DFT results

| formula | symmetry | system | method | result | measured |
|---|---|---|---|---|---|
| MnGeIrO6 | P-421m, #113 | - | r2SCAN | net magnetic moment μ 0.00 Bohr magnetons per atom | - |
| SnCoSb | Pmn21, #31 | - | r2SCAN | volume 20.1 A^3/atom | - |
| potassium thioarsenate | I-43m, #217 | - | HSEsol | heat of formation -0.96 eV/atom | - |
| Ni2MgLiB2 | P6222, #180 | without spin polarization | r2SCAN | heat of formation -0.26 eV/atom | - |
| Zn3Fe2O6 | R3m | - | r2SCAN+U | magnetisation with non-collinear order allowed 0.00 T; net magnetic moment per magnetic atom with unconstrained spin directions 0.00 μ_B | - |
| FeSi2O6H | C2, #5 | - | r2SCAN+U | volumetric mass density 3.03 g cm⁻³; energy relative to the most stable decomposition products 23 meV atom⁻¹ | FeSi2O6H (ferripyrophyllite, C2/m): density = 3.05 g/cm³ (X-ray density from cell) |
| ordered LiIn0.5Ga0.5Te2 | I-4, #82 | - | r2SCAN+rVV10 | calculated minimum direct energy gap 2.08 eV | - |
| PdMnTl2F6 | P4/mmm, #123 | transition: Néel | PBE force theorem, Monte Carlo | T_N (magnetic force theorem) 514 K | - |